Simulation summary

hybrid DFT (HSE06) predicts that Si hopping along O-Si⁴⁺-O at a Si(110)/SiO2 interface, model A (around 8: Si-O-Si 129° and 153°) at +3.2% strain has a formation energy with the atom's chemical potential taken in crystalline Si of 3.45 eV, a ΔE of the hop of -0.449 eV and a migration barrier E_m of 0.577 eV.